When the (01-11) surface of Nd2TeS2 (P-3m1) (ending in S over Nd) is calculated with r2SCAN+rVV10, the surface energy is 0.60 J/m2. We ran r2SCAN on the (01-12) surface of barium titanium ruthenium oxide (Ba₄TiRu₃O₁₂) (R-3m) (BaO-terminated, with BaO₂ beneath) and found that its surface energy is 1.00 J/m2. When the (11-20) surface of magnesium zinc nitride (Mg₈ZnN₆) (P6₃/mcm) (Mg₆N₃-terminated, with Mg₄Zn₂N₆ beneath) is calculated with r2SCAN, the surface energy is 1.41 J/m2. We ran r2SCAN on the (11-20) surface of fluoralforsite (barium fluoride phosphate) (terminated by half a layer of Ba₄F₂, with O beneath) and found that its surface energy is 0.74 J/m2.